Simulation summary

Crystal	Symmetry	Case	Theory	Remark	Largest atomic spin magnetic moment [μB]
MnAlSi	I4mm	(110) surface, 6.4 Å film	vdW-DF-C09	-	1.973
Cr2MoVN4	P-6m2	(11-20) surface, 6.9 Å film	DFT-r2SCAN	doubtful: differences from other cells or methods may come from unequal k-meshes, smearings or other settings	2.696
Ba₃MnGe₂O₈	P3̄m1, #164	-	TASK	-	4.630
Sr₃VSi₂O₈	P3̄m1, #164	-	DFT-r2SCAN	-	2.353
GeS2	P42/nmc	In substituting for Ge, 1 in 18	HSE06+D3(BJ)	-	0.068
KLiRhF6	P312	(11-20) surface, 7.8 Å film	DFT-PBEsol	-	0.625
PbCuF4	C2/m	(010) surface, 11.5 Å film	BEEF-vdW	-	0.693
Ag2Cr2SiS6	C2/m	-	SCAN+rVV10	not the ground state	2.935
Cs2UI6	Fm-3m	-	DFT-PBEsol	-	2.048
Cs₄RuO₄(001) surface	I4/m, #87	11.8 Å thin film	r2SCAN+D3(BJ)-ATM	not the ground state	1.174
Pu₂O₂S(112̄0) surface	P3̄m1, #164	7.6 Å thin film	DFT-PBEsol	doubtful: the result may have an error that comes from the set-up or the analysis	4.132
Gd₂Ge₂O₇	C2/m, #12	neutral V_Ge defect, 33-atom supercell	DFT-PBEsol	-	6.846
α-SrTa₂O₆	-	Re_Ta defect, 1 in every 8 substituted	DFT-HSE06	doubtful: differences from other cells or methods may come from unequal k-meshes, smearings or other settings	1.065
Ir₃Co₄(112̄0) surface	R3̄m, #166	6.6 Å thin film	DFT-PBEsol	-	1.889
Ti4IrCo	P4/mmm	-	DFT-PBEsol	doubtful: the run may have ended in a false, metastable or unconverged electronic or spin state	0.000
Fe₃CoNi₁₂	Amm2, #38	-	DFT-HSE06	-	3.493